DFT results

With DFT-PBEsol, we obtain for Ni2Ge2P (space group P21/m, no. 11) a magnetization M of 0.0 μ_B/atom. With hybrid DFT (HSE06), we obtain for hexagonal perovskite Ba5Ta4O15 a magnetization M of 0.0 μ_B/atom. With DFT (r2SCAN), we obtain for the (100) surface of Zr3Al (space group Pm-3n) a work function Φ of 3.6 eV. With DFT (r2SCAN), we obtain for YNb2C3 (space group P63/mmc) an elongation of the equilibrium morphology of 1.3, a flatness of the equilibrium crystal shape of 1, a relative area of the most exposed facet family in the Wulff construction of 49 %, a surface energy weighted by Wulff facet area fractions of 1.89 J m-2, a formation energy ΔE_f for a 5 nm crystallite of -0.282 eV atom⁻¹ and a sphericity (Wulff construction) of 0.92. With r2SCAN+rVV10, we obtain for intermetallic OsIr2 (space group I4/mmm, no. 139) a volume of 14 Å³/atom. Calculations on Sr8Sn7AsO24(001) (space group P1, no. 1) with DFT (r2SCAN) (remark: may be polar) yield a specific surface energy of 1.2 J m-2. Calculations on NaAg3HfTe4 (space group P-43m) with DFT (r2SCAN) yield a magnetization M of 0.0 μ_B/atom. Calculations on the (11-3) surface of Zn5Ga16Si3As24 (space group P2) with DFT (r2SCAN) yield a specific surface energy of 0.7 J m-2. With DFT (LDA), we obtain for intermetallic V3WRe5Al (space group I4/mmm, no. 139) a magnetization M of 0.0 μ_B/atom. With hybrid DFT (HSE06), we obtain for AsSe2 (space group C2, no. 5) a calculated energy gap of 1.3 eV. Calculations on Zr15WO9N16 (space group P1, no. 1) with DFT (r2SCAN) yield a D_calc of 6.13 g/cm3 and an atomisation energy per atom of 7.10 eV atom⁻¹. Calculations on TlCu4Au3O12 (thallium copper gold oxide) (space group Im-3, no. 204) with DFT (r2SCAN) yield a volume of 10 Å³/atom. Calculations on Sr2CaZn2 (space group I4/mmm) with DFT (r2SCAN) yield a magnetization M of 0.0 μ_B/atom. Calculations on Ca3N2 (calcium nitride) (space group C2/m, no. 12) with DFT (r2SCAN) yield a surface energy weighted by Wulff facet area fractions of 0.77 J m-2, a relative area of the most exposed facet family in the Wulff construction of 33 %, a flatness of the equilibrium crystal shape of 1.53, an elongation of the equilibrium morphology of 1.06, a sphericity (Wulff construction) of 0.88 and a formation energy ΔE_f for a 5 nm crystallite of -0.802 eV atom⁻¹. Calculations on MoOsSi (space group Pnma) with DFT (r2SCAN) yield a volume of 14 Å³/atom. Calculations on TlHf9TaO21 (space group P-1) with DFT (r2SCAN) yield an elongation of the equilibrium morphology of 1.18, a flatness of the equilibrium crystal shape of 7.11, a relative area of the most exposed facet family in the Wulff construction of 79 %, a surface energy weighted by Wulff facet area fractions of 0.42 J m-2, a formation energy ΔE_f for a 5 nm crystallite of -3.460 eV atom⁻¹ and a sphericity (Wulff construction) of 0.50. With PBE0, we obtain for ScGa2AlO6 (scandium gallium aluminum oxide) (space group Pna21, no. 33) an E_f of -2.7 eV atom⁻¹. With DFT (r2SCAN), we obtain for a (310)-oriented surface of Tl2TiO3 (thallium titanium oxide) (space group Cmcm, no. 63) (remark: perhaps lowered by a distortion) a specific surface energy of 0.2 J m-2. With DFT (r2SCAN), we obtain for the (310) surface of WN (space group Pm-3m) a specific surface energy of 2.6 J m-2. With r2SCAN+U, we obtain for Rh2W3O12 (rhodium tungsten oxide) (space group Pbcn, no. 60) a bulk modulus of 43 GPa. Calculations on Nb9Sn4C6 (space group R-3m) with r2SCAN+rVV10 yield a magnetization M of 0.0 μ_B/atom. Calculations on BeIn2S4 (beryllium indium sulfide) (space group I-4, no. 82) with r2SCAN+rVV10 yield a rigidity modulus of 25 GPa and a Young's modulus of elasticity of 65 GPa. With DFT (r2SCAN), we obtain for Sr3GeS (space group Pnma, no. 62) a volume of 33 Å³/atom. Calculations on Cs2PbS3 (cesium lead sulfide) (space group P-1, no. 2) with DFT (r2SCAN) yield an E_f of -0.9 eV atom⁻¹. Calculations on cubic perovskite RbPaO3 with an optimally tuned hybrid with spin-orbit coupling yield a calculated energy gap of 4.8 eV. With DFT-PBEsol, we obtain for intermetallic TaNi2Ru(111) (space group P4/mmm, no. 123) (nonmagnetic calculation) a specific surface energy of 2.7 J m-2. Calculations on Ga3Mo2S7 (gallium molybdenum sulfide) (space group P-6, no. 174) with hybrid DFT (HSE06) yield a calculated energy gap of 2.0 eV. Calculations on Y4Bi4AuRhSn6O28 (space group P1, no. 1) with the study of doping limits (r2SCAN, against HSE06's band edges) yield a p-type pinning level E_pin − E_VBM of 1.15 eV. Calculations on CuFeGe2O6 (space group C2/c) with r2SCAN+U yield a bulk modulus of 84 GPa. Calculations on Fe3Al2Si3O12 (space group Ia-3d, no. 230) with hybrid DFT (HSE06) (remark: the magnetic order is undecided) yield a highest magnetic moment on any atom of 3.58 μB, a saturation magnetic polarisation J_s of 0.24 T and an energy by which FM order is favored over the best competing order of -2 meV per magnetic atom. With DD-r2SCANH with spin-orbit coupling, we obtain for CuBe2P2N5 (space group Cmc21, no. 36) a DD-r²SCANH E_g(min. direct) − E_g(fundamental) of 0.26 eV. Calculations on Th(CO3)(OH)2 (space group P21, no. 4) with r2SCAN+rVV10 yield a magnetization M of 0.0 μ_B/atom.